At the ωB97M-V/SMD//B3LYP-D4 level, solution-phase oxidation of the Ge-Ge linkage of Ge(GeH3)3-GeH3 (a molecular cluster representing germanium) by CH3C(O)OOH together with HF in water (3 further explicit waters, etchant at 1 mol/L, its parts already together, one-step oxidation) (remark: this method missed its lab check; probably too high, as this functional overestimates saddles with a long O-O bond) shows an electronic energy of the transition state relative to the separated reactants (2 Ge-O bonds form, Ge-Ge breaks and O-O breaks) of 98.3 kJ/mol.
According to ωB97M-V/SMD//B3LYP-D4, the aqueous oxidation of the Ge-Sn bond of GeH2(OH)-SnH3 (a cluster model of GeSn) by peracetic acid (3 further explicit waters, etchant at 1 mol/L, one-step oxidation) (remark: this method missed its lab check) has an electronic energy of the transition state relative to the separated reactants (Ge-O forms, Sn-O forms, Ge-Sn breaks, O-O breaks and H transfer) of 73.9 kJ/mol.